CsCl-type InPd, (111) top surface, current along [10-1], single crystal with fully diffuse surfaces by r2SCAN + a Boltzmann size-effect model (remark: not checked against measurements; its bulk resistivity comes from a calculation that missed its lab check) => resistivity of a 5 nm wide square wire at 295 K 29.7 μΩ-cm, resistivity of a 10 nm wide square wire at 295 K 19.6 μΩ-cm, resistivity of a 20 nm wide square wire at 295 K 14.7 μΩ-cm
BCl3 adsorbed on bare rutile SnO2(110), coverage 0.78 per nm², reacted: split into BCl2 (on O and Sn) and Cl (on Sn), 1 B-Cl bond opened by RPBE-D3//r2SCAN+rVV10 (remark: not checked against measurements; depends on the slab's thickness; other products may be lower) => reactive adsorption energy from the gas (negative if exothermic) -2.51 eV
TiB2 [P6/mmm, No. 191], silver diffusion by exchange with a vacancy, on Ti's site, paired with a vacancy of Ti by DFT (r2SCAN) => net Bader charge of the Ag atom in the transition state 0.11 e, transition-state silver magnetic moment 0.0 μ_B, V_rel (saddle point) 9.3 Å^3, shortest Ag-B interatomic distance at the saddle point 2.28 Å, shortest Ag-Ti interatomic distance at the saddle point 2.61 Å
one molecule of NH3 on a suspended monolayer h-BN membrane lacking one nitrogen atom and the three atoms bonded to it (all 6 pore-rim atoms replaced by oxygen) by rev-vdW-DF2 on r2SCAN+rVV10 geometries (remark: r2SCAN+rVV10 missed its lab check on the few such cases measured) => adsorption energy E_ads in the physisorbed state (negative when bound) -0.270 eV
amorphous HfO2 film surface with an areal OH density of 6.7/nm², reaction C6H9* + H* → BuCCH at a full inhibitor layer of 1-hexyne (bound by BuCCH + OH* → C6H9* + H2O; 5.0 per nm²), 1.19 nm² cell by optB88-vdW//r2SCAN+rVV10 (remark: r2SCAN+rVV10 missed its lab check on layers' densities and losses; one patch of a glass that a learned potential made; the reference surface relaxed to a lower form) => activation energy Ea 0.61 eV, E_rxn, adsorbed final state -0.16 eV, ΔE_rxn (separated products) 0.59 eV, by-product desorption energy 0.75 eV
Mo_S + V_S (same atomic plane) in a free-standing 2H-MoS2 ML by hybrid DFT (HSE06) (remark: may be a broken-symmetry spin state; such sites, shapes and spins missed their lab check) => net spin magnetic moment (q = -1) 1 μ_B
W-doped m-Hf0.5Zr0.5O2 (space group P21/c), 12.5% W and 6.25% charge-compensating vacancies on the cation sites, stress-free, one quasi-random Zr14Hf12W4O64 cell by DFT (r2SCAN) (remark: not checked against measurements) => ⟨ε∞⟩ 4.80
GaP [F-43m, No. 216], Mn substituting for Ga at the P core of a 30° Shockley partial, Burgers vector 1/6⟨112⟩, line along ⟨110⟩, glide plane (111), core structure: glide set, with its core atoms paired along the line, one defect per 15.4 Å of line by DFT (r2SCAN) (remark: this method missed its lab check in Si) => dislocation binding energy of the defect with charge 0, positive if attractive 0.77 eV
bare W(110), reaction C6H6N* + H2O → aniline + OH* at a full inhibitor layer of aniline (bound by aniline → C6H6N* + ½ H2; 2.0 per nm²), 1.48 nm² cell, gas at 10 Pa by transition-state theory on r2SCAN+rVV10 (remark: this method missed its lab check on layers' densities and losses; a higher saddle may lie on the way; includes a rearrangement of the surface; the saddle covers only part of the step; the top comes before the co-reactant splits) => log10 of the net rate per site in s⁻¹ at 150 °C, ignoring competing reactions -14.5, log10 of the net rate per site in s⁻¹ at 250 °C, ignoring competing reactions -10.0, log10 of the net rate per site in s⁻¹ at 350 °C, ignoring competing reactions -7.2, log10 of the net rate per site in s⁻¹ at 450 °C, ignoring competing reactions -5.2
gas-phase abstraction from Ga(CH3)3 by OH to form Ga(CH2)(CH3)2 and H2O by PW6B95-D3(BJ)//ωB97X-D3(BJ) (remark: the same calculation in ωB97M-V missed its lab check on activation energies) => activation enthalpy at 298 K relative to the separated reactants on the doublet surface -51.8 kJ mol⁻¹
Ru(0001) (clean surface), reaction RuO4 → RuO3* + O* at a full inhibitor layer of CF3COOH (bound by CF3COOH → C2O2F3* + ½ H2; 6.3 per nm²), less one molecule per cell,, 1.57 nm² cell by r2SCAN+rVV10 (remark: the inhibitors move aside, over an unknown barrier) => TS Ru···O distance, shorter reacting contact 2.06 Å, TS Ru···O distance, longer reacting contact 2.16 Å
(101)-oriented α-cristobalite SiO2 with a single-silanol surface concentration of 4.9 × 10¹⁴ cm⁻², C atom (in C4H11OSi; bonded to 3 H and Si; one of 2 alike) of the adsorbed product of the step O-H* + SiMe3(OEt) → O-SiMe2(OEt)* + CH4, coverage 0.61 per nm² by PBEsol ΔSCF on r2SCAN+rVV10 geometries (remark: its lab check passed, but had no case like this; the product may have lower forms) => C 1s binding energy (referenced to the vacuum level of the adsorbate-free surface, calibrated to one measured line) 290.14 eV
rocksalt-structured Al0.67Sc0.33N with substitutional Lu at a cation fraction of 2.08%, stress-free, one quasi-random Al31Sc16LuN48 cell by DFT (r2SCAN) (remark: the same calculation in r2SCAN+rVV10 missed its lab check) => relative energy with respect to the wurtzite phase 148.0 meV per formula unit
amorphous In-Ga-Zn-O (In:Ga:Zn = 4:2:3), O atom (bonded to 2 In, 1 Ga and 1 Zn; 2.70 Å from the defect) at interstitial H (charge -1; as H on metal; nearest metals Zn at 1.7 Å, In at 2.0 Å, Ga at 2.5 Å, Zn at 3.0 Å and In at 3.1 Å) by LAK on r2SCAN geometries (remark: such values missed their lab check; a learned potential made the glass; usually not the lowest form at this charge; includes a lasting rearrangement of the glass) => ¹⁷O NMR quadrupolar coupling parameter C_Q -2.60 MHz
amorphous indium zinc oxide with an atomic In:Zn ratio of 1:3, hydroxyl's H at an O vacancy holding two H (charge +2) by HSE06 on r2SCAN geometries (remark: such values missed their lab check, which had only other elements; a learned potential made the glass) => site-averaged ²H NMR quadrupolar coupling magnitude C_Q (4 sites) 0.234 MHz, smallest absolute ²H quadrupole coupling constant C_Q among 4 sites 0.171 MHz, ²H C_Q magnitude (max. of 4 sites) 0.277 MHz, standard deviation (1σ) of the magnitude of the ²H quadrupolar coupling constant C_Q over 4 sites 0.049 MHz
amorphous Al2O3 with 7.2 OH per nm², reaction O-H* + HfCl4 → O-HfCl3* + HCl at a full inhibitor layer of (dimethylamino)trimethylsilane (bound by SiMe3(NMe2) + H* → SiC3H9* + C2H7N; 2.7 per nm²), 1.11 nm² cell, gas at 10 Pa by transition-state theory on HSE06-D3(BJ)//r2SCAN+rVV10 (remark: not checked against measurements; one patch of a glass that a learned potential made; the slab has a lower form; with estimated vibrations) => log10 of the net rate per site in s⁻¹ at 150 °C, ignoring competing reactions 0.6, log10 of the net rate per site in s⁻¹ at 250 °C, ignoring competing reactions 0.2, log10 of the net rate per site in s⁻¹ at 350 °C, ignoring competing reactions -0.1